Relaxed structures from a DFT study of an extra O atom in amorphous NbN

They can include metastable forms, forms that only their symmetry keeps from distorting, and reference structures, such as a clean host or a free molecule. Many lattices were held, and may come from another functional. Learned potentials proposed many of the starting structures, and made any amorphous part.

A cell of the glass with one added O atom (56 N, 56 Nb and 1 O atoms), relaxed in r2SCAN:
113
Lattice="10.7725 -0.0124 0.027 -0.0096 11.2523 0.0553 0.0286 0.0574 11.0725" pbc="T T T"
Nb 7.612 0.521 0.318
N 7.38 7.557 0.357
Nb 3.097 1.16 0.467
Nb 5.844 6.105 0.622
N 7.623 5.076 0.731
Nb 2.985 5.722 0.733
N 10.141 6.548 0.692
Nb 2.907 9.396 0.756
N 1.612 4.322 0.851
Nb 10.735 11.152 0.885
Nb 5.177 2.896 1.131
N 1.948 7.518 1.164
N 7.264 2.459 1.273
N 9.832 3.514 1.256
N 1.233 1.499 1.525
N 9.213 0.67 1.87
Nb 8.369 6.817 2.027
Nb 0.095 8.367 1.969
N 6.648 10.922 2.016
N 1.33 10.143 2.053
Nb 0.11 5.129 2.163
N 4.493 6.36 2.215
N 3.92 1.595 2.369
Nb 8.188 3.972 2.49
Nb 2.294 3.069 2.585
Nb 8.427 9.872 2.581
Nb 4.815 10.967 2.619
N 3.881 9.175 2.704
Nb 10.441 2.227 2.927
Nb 7.594 1.251 3.105
O 5.613 3.768 3.054
Nb 2.759 7.438 3.142
N 7.372 8.295 3.21
N 1.915 5.28 3.326
N 10.136 6.798 3.291
N 7.391 5.66 3.573
Nb 3.96 4.941 3.744
Nb 5.826 7.059 3.783
N 10.05 9.38 3.763
N 9.957 4.133 3.922
Nb 0.868 10.788 3.905
Nb 4.805 2.008 4.308
N 8.051 10.873 4.543
N 10.492 1.075 4.74
N 2.996 3.154 4.652
N 6.882 2.153 4.804
Nb 3.658 9.463 4.835
N 4.949 11.248 4.754
Nb 6.608 4.189 4.922
Nb 9.034 5.841 4.914
Nb 0.239 7.886 4.856
Nb 1.246 4.506 5.168
N 5.371 8.402 5.225
Nb 8.301 8.828 5.207
N 2.257 7.785 5.342
N 2.361 11.162 5.278
Nb 9.066 2.702 5.359
N 5.207 5.627 5.497
Nb 1.491 1.86 5.609
Nb 6.791 0.409 5.905
N 10.72 6.065 6.136
Nb 9.594 11.008 6.206
Nb 3.955 7.07 6.277
N 8.061 4.45 6.435
Nb 4.225 3.786 6.513
N 7.583 7.404 6.452
N 10.113 8.961 6.479
Nb 1.498 9.71 6.64
Nb 4.094 0.412 6.738
N 0.113 3.199 6.716
N 2.538 5.167 6.785
N 8.421 1.398 6.995
N 3.696 9.384 7.027
Nb 5.938 8.93 7.133
N 0.581 0.325 7.352
N 3.036 2.207 7.389
Nb 1.278 6.676 7.557
Nb 6.87 5.905 7.699
Nb 9.753 4.8 7.752
N 5.878 10.952 7.768
Nb 7.288 3.024 7.933
Nb 8.889 8.078 8.002
N 5.501 4.259 8.164
N 5.086 7.268 8.158
Nb 1.698 3.739 8.281
Nb 10.052 1.871 8.371
N 1.262 8.677 8.512
Nb 7.856 11.066 8.609
Nb 2.097 0.867 8.759
N 10.233 6.618 8.803
Nb 3.324 8.536 8.973
N 8.018 4.684 9.07
Nb 10.614 10.294 9.099
Nb 4.405 2.77 9.219
Nb 4.315 5.675 9.314
N 10.572 3.746 9.369
N 8.055 1.7 9.566
N 2.421 6.417 9.668
Nb 6.229 8.157 9.806
Nb 4.965 10.933 9.77
N 0.226 0.855 9.981
N 2.454 2.56 9.977
N 2.853 10.708 10.14
Nb 8.679 6.258 10.262
Nb 0.755 7.52 10.273
N 6.94 10.206 10.319
Nb 8.492 3.385 10.731
N 5.247 1.417 10.773
N 4.542 8.831 10.751
N 4.676 4.397 10.913
Nb 8.687 9.178 10.893
Nb 0.596 2.84 11.008
N 0.092 9.354 10.967

A cell of the glass after its guest was taken out (56 N and 56 Nb atoms), relaxed in r2SCAN:
112
Lattice="10.7725 -0.0124 0.027 -0.0096 11.2523 0.0553 0.0286 0.0574 11.0725" pbc="T T T"
Nb 7.561 0.508 0.314
N 7.355 7.526 0.37
Nb 3.11 1.175 0.474
N 7.711 5.08 0.722
Nb 2.989 5.735 0.69
Nb 5.849 5.986 0.673
N 10.155 6.56 0.726
Nb 2.909 9.412 0.758
N 1.649 4.327 0.877
Nb 10.714 11.158 0.885
N 1.946 7.541 1.138
N 7.303 2.485 1.203
Nb 5.238 2.928 1.252
N 9.891 3.511 1.255
N 1.244 1.498 1.517
N 9.192 0.691 1.871
Nb 8.376 6.82 2.032
Nb 0.079 8.37 1.976
N 1.312 10.146 2.038
N 6.644 10.969 2.06
Nb 0.125 5.153 2.207
N 4.475 6.41 2.201
N 3.925 1.597 2.374
Nb 8.24 3.982 2.458
Nb 2.335 3.07 2.582
Nb 8.402 9.903 2.587
N 3.85 9.205 2.707
Nb 4.817 10.991 2.653
Nb 10.466 2.205 2.929
Nb 7.535 1.399 3.085
Nb 2.744 7.464 3.12
N 7.371 8.303 3.206
N 1.929 5.334 3.337
N 10.069 6.806 3.349
N 7.419 5.619 3.543
Nb 3.963 4.973 3.738
Nb 5.829 7.012 3.781
N 10.043 9.409 3.758
N 9.953 4.131 3.935
Nb 0.872 10.784 3.896
Nb 4.704 2.011 4.353
N 8.055 10.917 4.532
N 10.494 1.081 4.741
N 2.977 3.196 4.663
Nb 6.577 4.12 4.797
Nb 3.691 9.444 4.833
N 4.982 11.196 4.754
N 6.827 2.122 4.874
Nb 0.219 7.905 4.857
Nb 1.152 4.454 5.092
Nb 8.829 6.051 5.051
N 5.407 8.383 5.231
Nb 8.264 8.867 5.221
Nb 9.033 2.72 5.349
N 2.245 7.789 5.321
N 2.376 11.128 5.269
N 5.202 5.599 5.477
Nb 1.52 1.832 5.61
Nb 6.779 0.384 5.887
N 10.667 6.042 6.084
Nb 9.603 11.029 6.198
Nb 3.943 7.056 6.253
N 8.018 4.448 6.403
Nb 4.196 3.862 6.545
N 7.616 7.374 6.463
N 10.093 8.978 6.479
Nb 4.073 0.391 6.729
N 0.11 3.191 6.704
N 2.474 5.186 6.686
Nb 1.513 9.715 6.653
N 8.424 1.38 6.994
N 3.695 9.355 7.025
Nb 5.937 8.887 7.144
N 0.6 0.31 7.35
N 3.065 2.221 7.393
Nb 1.249 6.672 7.514
Nb 9.763 4.78 7.735
Nb 6.891 5.872 7.722
N 5.875 10.915 7.755
Nb 7.312 3.002 7.926
Nb 8.896 8.072 8.033
N 5.532 4.221 8.154
N 5.091 7.231 8.154
Nb 1.71 3.743 8.259
Nb 10.072 1.871 8.36
N 1.261 8.674 8.511
Nb 7.856 11.09 8.616
Nb 2.111 0.88 8.77
N 10.247 6.599 8.801
Nb 3.323 8.51 8.968
N 8.04 4.663 9.076
Nb 10.613 10.292 9.103
Nb 4.439 2.743 9.266
Nb 4.318 5.63 9.293
N 10.602 3.742 9.36
N 8.134 1.693 9.567
N 2.431 6.415 9.646
Nb 6.215 8.114 9.836
Nb 4.977 10.919 9.759
N 0.231 0.857 9.983
N 2.494 2.578 9.983
N 2.852 10.742 10.159
Nb 8.708 6.257 10.265
Nb 0.762 7.526 10.27
N 6.924 10.171 10.318
Nb 8.539 3.378 10.719
N 4.529 8.843 10.741
N 5.273 1.388 10.809
N 4.718 4.371 10.917
Nb 8.663 9.165 10.897
Nb 0.644 2.847 11.008
N 0.064 9.359 10.969

A cell of the glass after its guest was taken out (56 N and 56 Nb atoms), relaxed in r2SCAN:
112
Lattice="10.7725 -0.0124 0.027 -0.0096 11.2523 0.0553 0.0286 0.0574 11.0725" pbc="T T T"
Nb 7.577 0.519 0.289
N 7.419 7.353 0.326
Nb 3.104 1.162 0.449
Nb 3.038 5.758 0.616
Nb 5.946 5.845 0.673
N 10.14 6.59 0.687
N 1.647 4.363 0.808
Nb 2.906 9.426 0.757
Nb 10.726 11.177 0.852
N 1.952 7.53 1.14
N 7.297 2.484 1.174
Nb 5.229 2.919 1.159
N 9.795 3.575 1.216
N 1.235 1.523 1.502
N 9.202 0.724 1.822
Nb 0.111 8.41 1.954
N 1.322 10.175 2.022
N 6.653 10.946 2.024
Nb 0.129 5.147 2.107
N 4.575 6.471 2.067
Nb 8.385 6.931 2.1
N 3.917 1.607 2.349
Nb 8.07 4.064 2.4
Nb 2.307 3.095 2.58
Nb 8.46 9.954 2.589
Nb 4.82 10.994 2.611
N 3.858 9.204 2.704
Nb 10.422 2.264 2.873
N 5.772 3.797 3
Nb 7.596 1.329 3.067
Nb 2.787 7.425 3.085
N 7.377 8.372 3.226
N 1.926 5.267 3.285
N 10.228 6.807 3.267
Nb 4.055 4.957 3.585
N 7.439 5.776 3.649
Nb 5.824 7.089 3.754
N 10.06 9.394 3.768
N 10.018 4.1 3.876
Nb 0.877 10.817 3.89
Nb 4.851 2.064 4.258
N 8.084 10.918 4.543
N 3.059 3.198 4.61
N 5 0.029 4.679
N 10.524 1.105 4.711
N 6.939 2.181 4.827
Nb 9.161 5.702 4.81
Nb 3.693 9.486 4.824
Nb 6.625 4.24 4.885
Nb 0.258 7.911 4.856
Nb 1.371 4.569 5.173
N 5.389 8.421 5.225
Nb 8.263 8.84 5.206
Nb 9.084 2.708 5.324
N 2.301 7.805 5.25
N 2.377 11.185 5.252
N 5.161 5.609 5.437
Nb 1.528 1.905 5.569
Nb 6.805 0.432 5.911
N 10.761 6.081 6.111
Nb 3.962 7.072 6.24
Nb 9.607 11.004 6.18
N 8.093 4.496 6.416
Nb 4.212 3.803 6.495
N 7.545 7.458 6.512
N 10.099 8.954 6.486
Nb 1.511 9.738 6.627
Nb 4.109 0.41 6.712
N 0.17 3.225 6.691
N 2.581 5.2 6.82
N 8.466 1.404 6.97
N 3.687 9.41 7.008
Nb 5.938 8.925 7.158
N 0.593 0.326 7.33
N 3.049 2.212 7.368
Nb 1.285 6.707 7.561
Nb 9.778 4.81 7.719
Nb 6.877 5.92 7.723
N 5.887 10.961 7.777
Nb 7.339 3.028 7.939
Nb 8.879 8.096 8.029
N 5.524 4.218 8.093
N 5.072 7.264 8.148
Nb 10.085 1.881 8.341
Nb 1.722 3.744 8.293
N 1.262 8.708 8.509
Nb 7.853 11.068 8.613
Nb 2.11 0.861 8.733
N 10.263 6.617 8.79
Nb 3.325 8.557 8.947
N 7.998 4.686 9.087
Nb 10.607 10.301 9.088
Nb 4.428 2.722 9.191
N 10.587 3.762 9.348
Nb 4.31 5.617 9.255
N 8.072 1.671 9.523
N 2.438 6.449 9.621
Nb 4.985 10.883 9.774
Nb 6.181 8.059 9.882
N 0.227 0.873 9.959
N 2.475 2.546 9.964
N 2.849 10.724 10.14
Nb 8.794 6.222 10.222
Nb 0.776 7.546 10.268
N 6.932 10.137 10.33
N 5.256 1.4 10.74
Nb 8.496 3.358 10.663
N 4.531 8.864 10.718
N 4.729 4.356 10.836
Nb 8.655 9.132 10.897
Nb 0.611 2.881 11.009
N 0.063 9.372 10.954

A cell of the glass after its guest was taken out (56 N and 56 Nb atoms), relaxed in r2SCAN:
112
Lattice="10.7725 -0.0124 0.027 -0.0096 11.2523 0.0553 0.0286 0.0574 11.0725" pbc="T T T"
Nb 7.558 0.519 0.315
N 7.329 7.533 0.392
Nb 3.094 1.17 0.482
N 7.723 5.075 0.676
Nb 2.997 5.762 0.663
Nb 5.844 5.939 0.716
N 10.149 6.563 0.685
Nb 2.875 9.427 0.766
N 1.666 4.336 0.853
Nb 10.696 11.173 0.88
N 7.283 2.481 1.188
N 9.873 3.527 1.241
N 1.925 7.539 1.15
Nb 5.235 2.93 1.271
N 1.229 1.499 1.528
N 9.187 0.693 1.888
Nb 8.38 6.817 2.022
Nb 0.074 8.387 1.97
N 1.284 10.159 2.042
Nb 0.142 5.145 2.142
N 6.639 10.952 2.066
N 4.484 6.5 2.177
N 3.919 1.593 2.374
Nb 8.185 3.983 2.414
Nb 2.323 3.073 2.605
Nb 8.39 9.905 2.602
Nb 4.807 10.984 2.646
N 3.8 9.226 2.713
Nb 10.446 2.219 2.915
Nb 7.535 1.399 3.083
Nb 2.751 7.441 3.113
N 7.399 8.275 3.237
N 1.905 5.271 3.336
N 10.16 6.803 3.288
N 7.419 5.642 3.574
Nb 4.006 4.967 3.655
Nb 5.831 6.993 3.808
N 10.023 9.397 3.772
N 10.012 4.067 3.917
Nb 0.865 10.786 3.905
Nb 4.739 2.002 4.336
N 8.052 10.886 4.555
N 10.5 1.082 4.736
N 3.032 3.188 4.658
Nb 6.612 4.131 4.842
Nb 9.12 5.687 4.814
Nb 3.687 9.445 4.835
N 4.988 11.196 4.753
N 6.85 2.12 4.87
Nb 0.218 7.906 4.867
Nb 1.322 4.537 5.192
N 5.393 8.384 5.234
Nb 8.229 8.811 5.217
N 2.255 7.784 5.308
N 2.371 11.143 5.267
Nb 9.045 2.711 5.382
N 5.189 5.574 5.476
Nb 1.518 1.864 5.588
Nb 6.782 0.383 5.9
N 10.726 6.06 6.114
Nb 9.593 10.986 6.185
Nb 3.945 7.043 6.253
N 8.025 4.499 6.419
Nb 4.229 3.81 6.514
N 7.536 7.429 6.526
N 10.073 8.945 6.487
Nb 1.509 9.719 6.649
Nb 4.075 0.403 6.732
N 0.155 3.209 6.707
N 2.558 5.196 6.813
N 8.437 1.364 6.996
N 3.677 9.377 7.027
Nb 5.922 8.902 7.167
N 0.586 0.313 7.344
N 3.062 2.226 7.399
Nb 1.256 6.694 7.556
Nb 9.766 4.794 7.726
Nb 6.856 5.907 7.74
N 5.866 10.934 7.771
Nb 7.312 3.024 7.883
Nb 8.86 8.115 8.03
N 5.505 4.217 8.163
N 5.059 7.241 8.166
Nb 1.716 3.747 8.302
Nb 10.069 1.871 8.35
N 1.245 8.693 8.515
Nb 7.844 11.087 8.62
Nb 2.103 0.872 8.755
N 10.225 6.619 8.792
Nb 3.311 8.532 8.969
N 8.036 4.676 9.053
Nb 10.604 10.303 9.107
Nb 4.433 2.735 9.277
Nb 4.299 5.614 9.296
N 10.586 3.738 9.36
N 8.104 1.702 9.558
N 2.411 6.437 9.643
Nb 4.962 10.909 9.767
Nb 6.187 8.115 9.866
N 0.223 0.868 9.978
N 2.488 2.563 9.985
Nb 8.678 6.275 10.246
N 2.832 10.745 10.16
Nb 0.742 7.537 10.274
N 6.909 10.182 10.333
Nb 8.552 3.384 10.689
N 4.505 8.864 10.741
N 5.234 1.392 10.81
N 4.741 4.368 10.905
Nb 8.647 9.176 10.907
Nb 0.639 2.858 11.016
N 0.056 9.371 10.969

A cell of the glass with one added O atom (56 N, 56 Nb and 1 O atoms), relaxed in r2SCAN:
113
Lattice="10.7725 -0.0124 0.027 -0.0096 11.2523 0.0553 0.0286 0.0574 11.0725" pbc="T T T"
Nb 7.528 0.52 0.267
N 7.36 7.366 0.303
Nb 3.084 1.136 0.447
Nb 3.059 5.817 0.456
Nb 5.887 5.831 0.613
N 10.112 6.587 0.677
N 1.697 4.408 0.79
Nb 2.953 9.443 0.77
Nb 10.713 11.184 0.835
N 7.282 2.475 1.09
Nb 5.25 2.969 1.097
N 1.919 7.55 1.106
N 9.772 3.6 1.283
N 1.25 1.507 1.474
N 9.212 0.747 1.828
Nb 0.086 8.421 1.949
N 4.569 6.502 2.009
N 1.298 10.162 2.007
N 6.673 10.934 2.049
Nb 0.137 5.168 2.115
Nb 8.361 6.932 2.071
Nb 7.927 4.136 2.247
N 3.922 1.636 2.301
Nb 2.322 3.115 2.582
Nb 8.459 9.965 2.561
Nb 4.836 11.018 2.594
N 3.888 9.203 2.692
Nb 10.469 2.275 2.862
Nb 7.615 1.423 2.975
N 5.756 3.735 2.998
Nb 2.784 7.413 3.024
N 1.96 5.273 3.256
N 10.204 6.827 3.264
N 7.401 8.379 3.253
Nb 4.077 4.981 3.541
N 7.421 5.793 3.637
Nb 5.816 7.099 3.716
N 10.032 9.393 3.809
Nb 0.88 10.809 3.874
N 10.34 4.073 4.042
Nb 4.872 2.06 4.219
O 8.082 10.969 4.509
N 5.034 0.019 4.65
N 3.086 3.201 4.6
N 10.536 1.118 4.702
Nb 9.199 5.639 4.71
N 6.973 2.149 4.789
Nb 6.657 4.226 4.83
Nb 3.696 9.504 4.782
Nb 0.286 7.884 4.853
Nb 1.414 4.558 5.149
N 2.33 7.801 5.169
N 5.367 8.383 5.199
Nb 8.329 8.8 5.214
N 2.401 11.169 5.203
Nb 9.098 2.743 5.269
N 5.184 5.569 5.428
Nb 1.576 1.879 5.569
Nb 6.683 0.55 6.064
N 10.76 6.06 6.096
Nb 9.613 11.023 6.111
Nb 3.947 7.023 6.174
N 8.094 4.433 6.42
N 7.59 7.335 6.43
Nb 4.129 3.817 6.458
N 10.146 8.973 6.514
Nb 1.506 9.739 6.594
Nb 4.152 0.341 6.723
N 0.221 3.231 6.721
N 7.656 10.024 6.83
N 8.548 1.428 6.892
N 2.644 5.241 6.964
N 3.714 9.427 6.962
Nb 5.892 8.94 7.087
N 0.578 0.31 7.296
N 3.059 2.181 7.353
Nb 1.257 6.719 7.574
Nb 9.778 4.787 7.712
Nb 6.87 5.841 7.666
N 5.543 4.105 7.948
N 5.89 1.133 7.994
Nb 7.339 2.912 7.956
Nb 8.816 8.087 7.995
N 5.027 7.239 8.097
Nb 10.129 1.874 8.331
Nb 1.727 3.717 8.329
N 1.247 8.713 8.503
Nb 2.111 0.836 8.722
Nb 7.869 11.102 8.651
N 10.225 6.621 8.77
Nb 3.3 8.566 8.902
Nb 4.205 5.506 9.042
Nb 10.622 10.266 9.046
Nb 4.508 2.574 9.135
N 7.993 4.666 9.074
N 10.6 3.735 9.362
N 8.235 1.67 9.536
N 2.423 6.53 9.592
Nb 6.141 8.019 9.797
Nb 4.941 10.901 9.781
N 0.246 0.839 9.935
N 2.503 2.513 9.954
N 2.842 10.704 10.138
Nb 8.755 6.234 10.196
Nb 0.739 7.574 10.278
N 6.893 10.136 10.265
Nb 8.578 3.358 10.627
N 4.698 4.359 10.697
N 4.503 8.809 10.666
N 5.243 1.418 10.764
Nb 8.607 9.132 10.86
N 10.766 9.371 10.968
Nb 0.652 2.947 11.077

A cell of the glass after its guest was taken out (56 N and 56 Nb atoms), relaxed in r2SCAN:
112
Lattice="10.7725 -0.0124 0.027 -0.0096 11.2523 0.0553 0.0286 0.0574 11.0725" pbc="T T T"
Nb 0.664 2.979 0.023
Nb 7.584 0.49 0.244
Nb 3.063 1.135 0.418
N 7.342 7.412 0.364
Nb 3.1 5.868 0.453
Nb 5.887 5.84 0.591
N 10.105 6.626 0.718
N 1.725 4.459 0.814
Nb 2.955 9.449 0.779
Nb 10.689 11.204 0.807
N 7.296 2.473 1.032
Nb 5.251 2.98 1.059
N 1.906 7.58 1.126
N 9.764 3.651 1.268
N 1.231 1.528 1.419
N 9.223 0.744 1.87
N 4.577 6.522 2.035
Nb 0.096 8.434 1.97
N 1.256 10.191 2.013
N 6.668 10.979 2.028
Nb 0.14 5.21 2.142
Nb 8.37 6.955 2.1
Nb 7.894 4.205 2.16
N 3.889 1.664 2.276
Nb 4.818 11.053 2.549
Nb 2.312 3.131 2.592
Nb 8.4 10.014 2.613
N 3.865 9.237 2.682
Nb 10.48 2.299 2.836
Nb 7.59 1.5 2.916
N 5.753 3.729 2.975
Nb 2.784 7.42 3.032
N 1.958 5.299 3.288
N 10.203 6.892 3.319
N 7.404 8.399 3.32
Nb 4.071 4.984 3.555
N 7.45 5.785 3.662
Nb 5.821 7.058 3.732
Nb 0.893 10.814 3.884
N 10.352 4.067 4.035
N 9.928 9.576 3.999
Nb 4.852 2.066 4.182
N 5.044 0.025 4.619
N 3.084 3.203 4.604
N 10.56 1.131 4.673
N 6.962 2.123 4.736
Nb 9.223 5.61 4.733
Nb 6.661 4.208 4.815
Nb 3.741 9.51 4.759
Nb 0.281 7.92 4.909
N 2.348 7.832 5.138
Nb 9.079 2.705 5.237
Nb 1.412 4.555 5.184
N 5.383 8.371 5.179
Nb 8.307 8.686 5.232
N 2.408 11.149 5.208
N 5.202 5.565 5.445
Nb 1.592 1.875 5.566
Nb 9.612 10.962 6.028
Nb 6.657 0.586 6.055
N 10.767 6.059 6.124
Nb 3.952 7.041 6.179
Nb 4.135 3.824 6.443
N 8.106 4.417 6.413
N 7.551 7.327 6.524
N 10.15 8.949 6.613
Nb 1.558 9.72 6.63
N 7.644 10.092 6.629
Nb 4.122 0.331 6.694
N 0.217 3.204 6.693
N 8.564 1.388 6.846
N 3.751 9.381 6.937
N 2.67 5.253 7.007
Nb 5.91 8.937 7.074
N 0.557 0.263 7.262
N 3.066 2.15 7.347
Nb 1.266 6.698 7.615
Nb 9.777 4.758 7.734
Nb 6.877 5.803 7.726
Nb 7.343 2.871 7.931
N 5.551 4.075 7.946
N 5.888 1.109 8.002
N 5.051 7.249 8.125
Nb 8.862 8.004 8.067
Nb 10.111 1.811 8.296
Nb 1.725 3.663 8.292
N 1.264 8.685 8.522
Nb 7.82 11.001 8.577
Nb 2.088 0.8 8.709
N 10.235 6.563 8.844
Nb 3.318 8.607 8.919
Nb 4.173 5.496 8.994
Nb 10.592 10.193 8.98
Nb 4.499 2.57 9.121
N 8.013 4.631 9.07
N 10.599 3.647 9.345
N 8.222 1.61 9.484
N 2.475 6.622 9.64
Nb 6.176 8.06 9.81
Nb 4.953 10.909 9.768
N 0.227 0.768 9.887
N 2.49 2.507 9.935
N 2.855 10.701 10.135
Nb 8.711 6.205 10.273
Nb 0.731 7.573 10.307
N 6.902 10.143 10.289
Nb 8.595 3.329 10.587
N 4.675 4.375 10.674
N 4.505 8.806 10.684
N 5.224 1.429 10.763
Nb 8.626 9.139 10.93
N 10.771 9.383 10.961

A cell of the glass after its guest was taken out (56 N and 56 Nb atoms), relaxed in r2SCAN:
112
Lattice="10.7725 -0.0124 0.027 -0.0096 11.2523 0.0553 0.0286 0.0574 11.0725" pbc="T T T"
Nb 0.613 2.891 0.029
Nb 7.592 0.494 0.287
N 7.382 7.363 0.312
Nb 3.059 1.135 0.477
Nb 3.067 5.812 0.464
Nb 5.908 5.826 0.602
N 10.117 6.572 0.7
N 1.693 4.412 0.806
Nb 2.948 9.452 0.813
Nb 10.712 11.179 0.858
N 7.271 2.426 1.138
Nb 5.251 2.985 1.107
N 1.932 7.545 1.119
N 9.754 3.589 1.313
N 1.241 1.504 1.507
N 9.209 0.741 1.851
N 4.578 6.477 2.009
Nb 0.093 8.409 1.968
N 1.304 10.155 2.029
N 6.669 10.946 2.041
Nb 0.132 5.152 2.143
Nb 8.364 6.91 2.092
N 3.924 1.643 2.327
Nb 7.885 4.123 2.255
Nb 2.32 3.108 2.607
Nb 8.469 9.978 2.606
Nb 4.831 11.027 2.591
N 3.905 9.193 2.697
Nb 10.455 2.258 2.892
N 5.752 3.729 3.026
Nb 2.784 7.393 3.041
Nb 7.606 1.345 3.095
N 7.41 8.356 3.237
N 1.951 5.269 3.292
N 10.197 6.819 3.291
Nb 4.072 4.971 3.558
N 7.433 5.796 3.683
Nb 5.81 7.09 3.709
N 10.052 9.388 3.809
Nb 0.875 10.805 3.894
N 10.345 4.032 4.073
Nb 4.883 2.056 4.264
N 3.087 3.2 4.628
N 8.099 10.915 4.558
N 10.549 1.109 4.731
Nb 9.213 5.579 4.723
N 4.994 11.265 4.709
Nb 3.709 9.5 4.781
N 6.944 2.173 4.891
Nb 6.647 4.243 4.859
Nb 0.268 7.882 4.885
N 2.325 7.813 5.145
Nb 1.399 4.535 5.187
N 5.405 8.413 5.17
Nb 8.191 8.814 5.209
N 2.392 11.148 5.218
Nb 9.094 2.696 5.334
N 5.178 5.586 5.449
Nb 1.592 1.863 5.603
Nb 6.782 0.341 5.941
N 10.738 6.061 6.122
Nb 3.958 7.069 6.184
Nb 9.642 10.949 6.15
N 8.074 4.451 6.443
Nb 4.115 3.826 6.473
N 7.499 7.442 6.543
N 10.062 8.908 6.491
Nb 1.523 9.711 6.617
Nb 4.193 0.323 6.746
N 0.199 3.206 6.736
N 8.53 1.341 6.923
N 2.639 5.26 6.993
N 3.727 9.401 6.95
Nb 5.919 8.928 7.096
N 0.601 0.295 7.327
N 3.067 2.173 7.376
Nb 1.251 6.717 7.603
Nb 9.759 4.763 7.733
Nb 6.851 5.858 7.731
Nb 7.306 2.865 7.967
N 5.546 4.088 7.959
Nb 8.866 8.068 8.021
N 5.84 1.106 8.051
N 5.04 7.272 8.131
Nb 10.104 1.844 8.347
Nb 1.719 3.684 8.345
N 1.217 8.726 8.525
Nb 7.785 11.067 8.567
Nb 2.115 0.823 8.733
N 10.246 6.581 8.814
Nb 3.295 8.637 8.917
Nb 4.172 5.508 9.007
N 7.991 4.625 9.077
Nb 10.592 10.272 9.08
Nb 4.502 2.588 9.161
N 10.583 3.705 9.382
N 8.194 1.665 9.531
N 2.464 6.61 9.627
Nb 6.161 8.069 9.827
Nb 4.947 10.928 9.823
N 0.239 0.835 9.957
N 2.495 2.511 9.973
Nb 8.758 6.202 10.223
N 2.842 10.706 10.17
Nb 0.741 7.561 10.303
N 6.906 10.159 10.314
Nb 8.535 3.352 10.67
N 4.69 4.377 10.692
N 4.498 8.832 10.659
N 5.212 1.444 10.803
Nb 8.626 9.124 10.897
N 10.775 9.356 10.995

A cell of the glass after its guest was taken out (56 N and 56 Nb atoms), relaxed in r2SCAN:
112
Lattice="10.7725 -0.0124 0.027 -0.0096 11.2523 0.0553 0.0286 0.0574 11.0725" pbc="T T T"
Nb 7.678 0.529 0.207
N 7.412 7.415 0.325
Nb 3.059 1.147 0.434
N 1.549 4.347 0.744
Nb 5.916 5.954 0.681
N 10.108 6.616 0.684
Nb 2.966 5.698 0.798
Nb 2.941 9.392 0.772
Nb 10.702 11.175 0.802
N 7.277 2.508 1.009
Nb 5.184 2.959 1.117
N 1.97 7.545 1.144
N 9.722 3.631 1.241
N 1.21 1.514 1.465
N 9.219 0.747 1.86
Nb 0.178 8.382 1.908
N 1.287 10.174 2.011
N 6.706 11.015 1.95
Nb 7.88 4.246 2.135
Nb 0.108 5.182 2.135
N 4.55 6.493 2.124
Nb 8.394 6.984 2.083
N 3.884 1.565 2.315
Nb 2.311 3.102 2.493
Nb 8.423 10.032 2.574
Nb 4.861 10.996 2.571
N 3.873 9.21 2.713
Nb 10.448 2.295 2.829
Nb 7.552 1.527 2.867
N 5.748 3.755 2.975
N 2.028 5.325 3.149
N 7.239 8.476 3.116
Nb 2.748 7.473 3.157
N 10.241 6.968 3.32
Nb 4.083 4.931 3.622
N 7.444 5.838 3.667
Nb 5.805 7.071 3.75
Nb 0.823 10.742 3.882
N 10.339 4.103 4.027
Nb 4.825 2.07 4.184
N 9.655 9.699 4.265
N 5.018 0.031 4.636
N 3.046 3.186 4.56
N 10.544 1.129 4.658
N 6.958 2.131 4.698
Nb 9.233 5.69 4.689
Nb 6.678 4.202 4.81
Nb 3.764 9.477 4.803
Nb 0.14 8.096 4.971
Nb 1.413 4.528 5.108
Nb 7.95 8.714 5.087
Nb 9.07 2.715 5.224
N 5.509 8.444 5.232
N 2.376 11.118 5.154
N 2.246 7.856 5.321
Nb 1.567 1.851 5.546
N 5.243 5.579 5.51
Nb 6.723 0.569 5.976
N 0.011 6.118 6.052
Nb 9.647 10.948 6.1
Nb 3.987 7.093 6.226
N 8.174 4.5 6.331
Nb 4.294 3.749 6.409
N 7.546 7.372 6.522
Nb 4.065 0.413 6.649
N 7.758 10.035 6.643
N 0.246 3.256 6.657
Nb 1.65 9.774 6.7
N 8.577 1.404 6.825
N 2.665 5.198 6.851
N 10.379 9.086 6.893
N 3.769 9.365 7.016
N 0.592 0.381 7.201
Nb 5.925 9.021 7.194
N 3.085 2.204 7.372
Nb 1.322 6.675 7.508
Nb 6.851 5.815 7.648
Nb 9.8 4.813 7.67
Nb 7.394 3.003 7.757
N 5.764 11.11 7.872
Nb 8.879 8.035 7.979
N 5.488 4.133 8.153
N 5.11 7.258 8.152
Nb 10.115 1.855 8.263
Nb 1.718 3.748 8.255
N 1.404 8.563 8.547
Nb 7.798 11.049 8.55
Nb 2.088 0.827 8.717
N 10.255 6.603 8.789
Nb 10.719 10.143 8.918
N 8.023 4.669 8.984
Nb 3.41 8.513 8.984
Nb 4.369 2.726 9.201
N 10.585 3.711 9.281
Nb 4.319 5.602 9.264
N 8.063 1.653 9.399
N 2.517 6.409 9.737
Nb 6.23 8.09 9.838
Nb 4.961 10.893 9.823
N 0.191 0.787 9.857
N 2.411 2.533 9.928
Nb 8.746 6.204 10.235
N 2.822 10.714 10.183
Nb 0.808 7.493 10.278
N 6.952 10.168 10.296
Nb 8.536 3.36 10.553
N 5.167 1.469 10.709
N 4.587 8.865 10.76
N 4.644 4.438 10.876
Nb 8.702 9.145 10.851
N 0.069 9.362 10.888
Nb 0.531 2.881 10.998
